DFT results

* A15 Ta3Au (space group Pm-3n), V substituting for Ta, 1 in 24: optB88-vdW (remark: doubtful: it includes the strain energy of another functional's geometry) substitution energy E_sub 0.01 eV
* BaHfS3 (space group Cmmm), O incorporated on the S sublattice (O_S) (6-fold site), 1-in-18 replacement: GGA-PBEsol substitution energy E_sub -2.62 eV
* powellite (CaMoO4), Pd incorporated on the Mo sublattice (Pd_Mo), 1-in-4 replacement: r2SCAN+rVV10 (remark: doubtful: it includes the strain energy of another functional's geometry) substitution energy E_sub 11.42 eV
* CaAgAl6 (space group P4/mmm), Ge incorporated on the Al sublattice (Ge_Al) (4-fold site), 1-in-24 replacement: SevenNet-l3i5 (machine-learned potential) substitution energy E_sub 0.24 eV
* U2Ni2In (space group P4/mbm), Mg incorporated on the In sublattice (Mg_In), 1-in-6 replacement: SevenNet-0 (machine-learned potential) (remark: doubtful: it relaxed to a cell whose proportions differ from the given one's by over 8%) substitution energy E_sub 0.59 eV
* Ta2CrS5Se (space group Cm), Bi substituting for Se, 1 in 4: r²SCAN (remark: doubtful: it includes the strain energy of another functional's geometry) substitution energy E_sub 1.84 eV
* Mg5Al9 (space group R-3m), Pb incorporated on the Al sublattice (Pb_Al) (site 1 of 3), 1-in-36 replacement: r²SCAN substitution energy E_sub 0.73 eV
* TaMoSe2Te2 (space group P3m1), As substituting for Te (site 1 of 4), 1 in 12: rVV10 substitution energy E_sub 0.68 eV
* ordered CuGa0.75Al0.25O2 (space group P2/m), Ag incorporated on the Cu sublattice (Ag_Cu) (site 1 of 2), 1-in-8 replacement: HSE (remark: doubtful: it includes the strain energy of another functional's geometry) substitution energy E_sub 0.78 eV
* ordered Hf0.5Ti1.5CSe (space group P3m1), B incorporated on the C sublattice (B_C) (next to 3 Hf and 3 Ti), 1-in-8 replacement: GGA-PBEsol substitution energy E_sub 0.65 eV
* Ti3Sn (space group Pm-3m), Sb incorporated on the Sn sublattice (Sb_Sn), 1-in-8 replacement: r2SCAN+SOC substitution energy E_sub -0.35 eV
* TaNb4Se2S2 (space group C2/m), P substituting for S, 1 in 6: r²SCAN substitution energy E_sub 0.08 eV